Relaxed structures from a DFT study of P on Si's site next to a vacancy of Zr in ZrSiO4 (I41/amd)

They can include metastable forms, forms that only their symmetry keeps from distorting, and reference structures, such as a clean host or a free molecule. Many lattices were held, and may come from another functional. Learned potentials proposed many of the starting structures, and made any amorphous part.

A supercell with the defect (120 O, 1 P, 29 Si and 29 Zr atoms, charge -3), relaxed in r2SCAN:
179
Lattice="-9.9342 3.3114 -8.982 3.3114 9.9342 8.982 9.9342 -3.3114 -8.982" pbc="T T T"
O 0.001 0.441 -16.771
Si 0.001 1.697 -15.733
O -1.223 1.678 -14.658
O 1.219 1.693 -14.652
Zr -3.309 1.688 -14.204
O 3.266 -0.43 -13.783
O -0.001 3.748 -13.129
Zr -0.002 1.653 -12.73
O -4.525 1.665 -12.326
O -2.098 1.672 -12.329
O 2.094 1.673 -12.302
O 2.107 4.963 -11.66
Zr 6.618 -1.657 -11.238
Si -3.312 1.686 -11.223
Si 3.311 1.656 -11.228
Zr 0.005 4.969 -11.238
O 0.019 0.459 -10.823
O -6.613 2.883 -10.804
O -0.003 2.888 -10.794
O -3.313 2.992 -10.26
O 3.316 0.438 -10.155
O 3.306 2.873 -10.155
O 3.304 7.06 -10.152
Si 0.004 1.659 -9.731
Si 6.619 1.652 -9.731
Zr -3.311 4.962 -9.72
Zr 3.315 4.968 -9.734
O 5.407 -1.662 -9.304
O 7.837 -1.673 -9.3
O -5.407 4.977 -9.306
O -1.214 4.985 -9.3
O 1.216 4.974 -9.304
O 5.315 4.971 -9.238
O 1.231 1.646 -8.665
O 5.392 1.665 -8.665
O 1.215 8.283 -8.659
O -1.195 1.68 -8.643
Zr -3.314 1.522 -8.304
Si 6.621 -1.657 -8.226
Zr 3.311 1.656 -8.229
Si -6.623 4.967 -8.231
Si 0.002 4.968 -8.226
Zr 3.318 8.285 -8.225
O 3.348 -0.431 -7.799
O -3.312 3.728 -7.839
O 3.275 3.742 -7.799
O -3.312 6.181 -7.789
O 3.278 6.197 -7.797
O 6.607 -0.438 -7.152
O 0.016 3.75 -7.152
O -6.643 3.751 -7.156
O 6.625 3.757 -7.159
O -6.602 6.183 -7.156
O 6.622 6.187 -7.153
O 0.001 6.187 -7.145
Si -3.313 4.925 -6.751
Zr 0 8.278 -6.757
Zr -0.023 1.638 -6.74
Zr 6.645 1.673 -6.74
Si 3.302 4.969 -6.737
O 2.089 1.644 -6.313
O 8.687 1.599 -6.269
O -4.57 1.716 -6.266
O -2.065 1.713 -6.269
O 4.533 1.667 -6.313
O -4.524 8.28 -6.325
O -2.083 8.273 -6.305
O 2.083 8.284 -6.304
O 4.523 8.277 -6.326
O -4.531 4.929 -5.67
O -2.088 4.945 -5.676
O 2.083 4.973 -5.663
O 4.526 4.957 -5.672
O 8.714 4.968 -5.623
Si 9.94 1.643 -5.248
Si -3.317 1.668 -5.248
Si 3.311 1.656 -5.244
Zr -0.002 4.934 -5.222
Zr -6.623 4.967 -5.24
Zr 6.64 4.974 -5.25
Si -3.315 8.273 -5.233
Si 3.314 8.283 -5.233
O 0.002 0.425 -4.825
O 6.602 0.448 -4.803
O 0.021 2.863 -4.803
O 6.62 2.886 -4.825
O -6.577 7.052 -4.801
O 0 7.097 -4.804
O 6.595 7.062 -4.803
O 0 9.46 -4.804
O 3.327 0.435 -4.173
O 3.296 2.877 -4.173
O 9.947 2.866 -4.167
O -3.342 7.032 -4.197
O 3.339 7.044 -4.191
O -3.339 9.513 -4.191
O 3.341 9.525 -4.196
O -3.31 2.875 -4.147
Zr 9.934 4.967 -3.765
P 0 8.278 -3.759
Si 0.001 1.632 -3.74
Si 6.622 1.68 -3.74
Zr -3.309 4.97 -3.748
Zr 3.311 4.98 -3.747
Si -6.582 8.275 -3.728
Si 6.582 8.282 -3.728
O -5.405 4.95 -3.32
O -1.214 4.951 -3.347
O 1.214 4.957 -3.344
O 5.406 4.955 -3.319
O 7.844 4.966 -3.305
O -1.26 8.276 -2.946
O 1.26 8.282 -2.945
O -1.23 1.607 -2.685
O 1.23 1.601 -2.683
O 5.393 1.71 -2.683
O 7.852 1.704 -2.684
O 7.827 8.282 -2.678
O -5.376 8.279 -2.644
O 5.376 8.278 -2.643
Zr 3.311 1.656 -2.25
Si 0 4.937 -2.241
Si 6.621 4.966 -2.242
Zr -3.221 8.277 -2.181
Zr 3.221 8.28 -2.181
O -3.309 3.735 -1.812
O 3.301 3.739 -1.823
O 9.941 3.746 -1.822
O -3.332 6.164 -1.841
O 3.334 6.165 -1.84
O 9.927 6.188 -1.822
O -3.334 10.392 -1.84
O 0.001 3.63 -1.279
O 6.622 3.755 -1.16
O 6.63 6.185 -1.17
O -0.002 6.076 -1.139
O 0.002 10.481 -1.139
Si 3.314 4.962 -0.751
Si 9.934 4.967 -0.758
Zr 6.62 8.277 -0.752
Si -3.314 11.594 -0.751
Zr -0.001 1.661 -0.738
O -2.195 8.285 -0.405
O 2.195 8.273 -0.405
O 2.096 1.646 -0.324
O 4.62 8.275 -0.256
O -2.117 4.942 0.339
O 2.119 4.939 0.339
O 4.544 4.969 0.313
O 8.719 4.962 0.324
O -4.544 11.588 0.313
O -2.119 11.618 0.339
Zr 0.003 5.101 0.678
Si -3.317 8.285 0.726
Si 3.317 8.272 0.727
Zr 6.616 4.96 0.757
O 0 2.895 1.143
O 6.656 7.049 1.185
O 0.004 6.935 1.403
O -0.003 9.622 1.403
O 3.313 7.058 1.829
O 9.933 7.059 1.837
O 3.309 9.488 1.824
Zr 3.298 4.97 2.25
Si 0 8.278 2.237
Si 6.632 8.277 2.245
Zr -3.298 11.587 2.25
O 1.258 4.905 2.716
O 5.408 8.289 3.31
O 7.851 8.272 3.319
O 1.22 8.278 3.359
Zr 3.294 8.271 3.732
O 3.339 6.183 4.179
O -0.013 10.379 4.815
Zr 6.623 8.265 5.235
O 2.09 8.28 5.677
O 4.528 8.29 5.663
Si 3.314 8.28 6.74
O 3.312 9.491 7.822
